First-principles data

compound	space group	method	shear modulus [GPa]	Young's modulus [GPa]
UWO₅	Pcca	r²SCAN	70	180